Crystal, Case, Functional, Remark, Result
the reaction BH2Cl* → BH2* + Cl* on Ir(111), -, r2SCAN+rVV10//rev-vdW-DF2, "the same calculation in rev-vdW-DF2 missed its lab check; the barrier may be far too high, as the path may not begin at the reactant's lowest pose; further bonds break past the saddle", transition-state energy relative to the adsorbed reactant 1.28 eV; transition-state energy relative to the gas-phase reactant -1.15 eV
surface reaction SiH2N(C(CH3)(NCH3))(CH3)(ads) → SiHN(C(CH3)(NCH3))(CH3)(ads) + H(ads) on NiSi2(111) with Si termination, -, RPBE//rev-vdW-DF2, -, transition-state energy relative to the adsorbed reactant 0.55 eV
TiI3* dissociation to TiI2* and I* on C54-phase TiSi2(131) with mixed Si/Ti termination (indexed with a < b < c), -, optB88-vdW//rev-vdW-DF2, the same calculation in rev-vdW-DF2 missed its lab check, transition-state energy relative to the adsorbed reactant 0.14 eV
the reaction SiO* → O* + Si* on Si-terminated IrSi(011) (axes b < a < c), -, r2SCAN+rVV10//rev-vdW-DF2, the same calculation in rev-vdW-DF2 missed its lab check, transition-state energy relative to the adsorbed reactant 1.62 eV; transition-state energy relative to the gas-phase reactant -2.05 eV
splitting of chemisorbed SiFI into adsorbed SiF and an iodine adatom on Si-terminated Mo3Si(110), -, rev-vdW-DF2, this method missed its lab check, transition-state energy relative to the adsorbed reactant 0.19 eV
reaction cyclo[CCHCHCHCH]* → cyclo[CCCHCHCH]* + H* on Si-terminated CoSi2(111), -, rev-vdW-DF2, this method missed its lab check, transition-state energy relative to the adsorbed reactant 1.04 eV
"loss of hydrogen to the surface, cyclo[C(CHCH2)CHCHCHCH]* → cyclo[C(CCH2)CHCHCHCH]* + H*, on Ni-terminated δ-Ni2Si(100) (axes b < a < c)", -, r2SCAN+rVV10//rev-vdW-DF2, the same calculation in rev-vdW-DF2 missed its lab check, transition-state energy relative to the adsorbed reactant 1.10 eV
elementary step CH2CO* + * → CH2C* + O* on Ni(111), -, optB88-vdW//rev-vdW-DF2, the same calculation in rev-vdW-DF2 missed its lab check, transition-state energy relative to the adsorbed reactant 1.00 eV; transition-state energy relative to the gas-phase reactant -0.33 eV
reaction SiC* → C* + Si* on Si-terminated tetragonal WSi2(112), -, RPBE//rev-vdW-DF2, the surface itself rearranges, transition-state energy relative to the adsorbed reactant 1.08 eV
elementary step CHC(CH)N* + * → CHCCH* + N* on Mo(111), -, r2SCAN+rVV10//rev-vdW-DF2, the same calculation in rev-vdW-DF2 missed its lab check, transition-state energy relative to the adsorbed reactant 0.76 eV
reaction ZrCpCl* → ZrCl* + (Cp)* on Si-terminated ZrSi2(021) (axes c < a < b), -, optB88-vdW//rev-vdW-DF2, the same calculation in rev-vdW-DF2 missed its lab check; DFT didn't follow the whole path, transition-state energy relative to the adsorbed reactant 1.71 eV
the reaction AlClI3* → AlI3* + Cl* on Al/Rh-terminated RhAl(110), -, r2SCAN+rVV10//rev-vdW-DF2, "the same calculation in rev-vdW-DF2 missed its lab check; only an estimate, as no saddle converged; further bonds break past the saddle", transition-state energy relative to the adsorbed reactant 0.61 eV
splitting of chemisorbed Al(CH3)3Br into adsorbed Al(CH3)3 and a bromine adatom on Al-terminated Al3Ti(110), -, RPBE//rev-vdW-DF2, "only an estimate, as no saddle converged", transition-state energy relative to the adsorbed reactant 0.15 eV
HfHCl(ads) → HfH(ads) + Cl(ads) on HfN(100) with mixed Hf/N termination, -, RPBE//rev-vdW-DF2, the program warned about an electronic state, transition-state energy relative to the adsorbed reactant 1.09 eV
reaction CH* → C* + H* on Ni/Si-terminated NiSi(111) precovered with 7.8 Si per nm², in-plane cell area 1.16 nm², rev-vdW-DF2, this method missed its lab check on clean surfaces' barriers; the surface itself rearranges, transition-state energy relative to the adsorbed reactant 2.07 eV; reverse barrier referenced to the products adsorbed separately 1.55 eV
"N,N'-dimethylacetamidinate detachment step Al(CH3CH(CH2)CH3)2(Me-amd)(ad) → Al(CH3CH(CH2)CH3)2(ad) + Me-amd(ad) on the Al/Ni-terminated (110) facet of NiAl", "Me-amd: N,N'-dimethylacetamidinate", optB88-vdW//rev-vdW-DF2, the same calculation in rev-vdW-DF2 missed its lab check, transition-state energy relative to the adsorbed reactant 0.24 eV; transition-state energy relative to the gas-phase reactant -1.41 eV
the reaction CH3C(CH3)O* → CH3C(CH2)O* + H* on Ru(0001), -, r2SCAN+rVV10//rev-vdW-DF2, the same calculation in rev-vdW-DF2 missed its lab check, transition-state energy relative to the adsorbed reactant 0.25 eV; transition-state energy relative to the gas-phase reactant -1.06 eV
Ta(NH)Br3* + HBr* formation from Ta(HBr)(NH)Br3* on the (10-11) plane of ε-TaN with a terminating N layer, -, RPBE//rev-vdW-DF2, the top lies below the separated reactants or products, transition-state energy relative to the adsorbed reactant -0.28 eV
the reaction AlH(CH3O)* → Al(CH3O)* + H* on Al-terminated Al3Ta(110), -, RPBE//rev-vdW-DF2, the saddle is mainly another motion than the bond's breaking; the top lies below the separated reactants or products, transition-state energy relative to the adsorbed reactant 0.84 eV
the reaction CH2NH2* → CH2* + NH2* on Si-terminated TaSi2(10-12), -, optB88-vdW//rev-vdW-DF2, the same calculation in rev-vdW-DF2 missed its lab check, transition-state energy relative to the adsorbed reactant 1.29 eV
reaction Ti(N(CH3)2)2(NH3)* → Ti(N(CH3)2)(NH3)* + N(CH3)2* on N/Ti-terminated TiN(100), -, optB88-vdW//rev-vdW-DF2, "the same calculation in rev-vdW-DF2 missed its lab check; a lower path, on which other bonds change too, may exist", transition-state energy relative to the adsorbed reactant 1.72 eV
the reaction Mo(N(CH3)2)3(NH2)* → Mo(N(CH3)2)2(NH2)* + N(CH3)2* on Mo/N-terminated β-Mo2N(001), -, rev-vdW-DF2, "this method missed its lab check; the barrier may be too low, as DFT didn't follow the whole path", transition-state energy relative to the adsorbed reactant 0.67 eV
the reaction CH3N(CH2)CH3* → CH3N(CH)CH3* + H* on Cu(111), -, r2SCAN+rVV10//rev-vdW-DF2, the same calculation in rev-vdW-DF2 missed its lab check, transition-state energy relative to the adsorbed reactant 1.00 eV
dissociation of adsorbed SiH into adsorbed H and adsorbed Si on the Si-terminated Mo5Si3(110) surface, -, RPBE//rev-vdW-DF2, -, transition-state energy relative to the adsorbed reactant 0.26 eV
"Al(CH3)I2* dissociation to Al(CH3)I* + I* on the (110) face of the γ phase of TiAl, Al-terminated", -, r2SCAN+rVV10//rev-vdW-DF2, the same calculation in rev-vdW-DF2 missed its lab check; the slab's lower magnetic state isn't used, transition-state energy relative to the adsorbed reactant 0.02 eV; transition-state energy relative to the gas-phase reactant -2.00 eV
splitting of chemisorbed CHNH into adsorbed HCN and a hydrogen adatom on Al-terminated RuAl(100), -, rev-vdW-DF2, this method missed its lab check; a much lower path may exist, transition-state energy relative to the adsorbed reactant 1.76 eV
breakdown of CCO already adsorbed on tungsten (110) into CO* and adsorbed C, -, r2SCAN+rVV10//rev-vdW-DF2, the same calculation in rev-vdW-DF2 missed its lab check, transition-state energy relative to the adsorbed reactant 0.89 eV
the reaction CH3CH2CH2C* → CH3CH2CHC* + H* on Rh(111), -, RPBE//rev-vdW-DF2, -, transition-state energy relative to the adsorbed reactant 0.84 eV
cyclo[CH(SiI)CHCHCHCH]* -> (Cp)* + SiI* on Co/Si-terminated CoSi(100), -, RPBE//rev-vdW-DF2, -, transition-state energy relative to the adsorbed reactant 0.70 eV
the reaction SiCl2F2* → SiCl2F* + F* on Si-terminated PtSi(011) (axes b < a < c), -, r2SCAN+rVV10//rev-vdW-DF2, the same calculation in rev-vdW-DF2 missed its lab check, transition-state energy relative to the adsorbed reactant 0.82 eV; transition-state energy relative to the gas-phase reactant 0.45 eV
the reaction cyclo[C(CH2)CHCHCHCH]* → cyclo[C(CH2)CCHCHCH]* + H* on Sc/Si-terminated ScSi(010) (axes c < a < b), -, r2SCAN+rVV10//rev-vdW-DF2, the same calculation in rev-vdW-DF2 missed its lab check, transition-state energy relative to the adsorbed reactant 1.67 eV; transition-state energy relative to the gas-phase reactant -1.68 eV
CH2NH* dissociation into CH2* + NH* on the silicon-terminated (210) surface of TiSi (b < c < a setting), -, RPBE//rev-vdW-DF2, -, transition-state energy relative to the adsorbed reactant 1.02 eV; transition-state energy relative to the gas-phase reactant 0.25 eV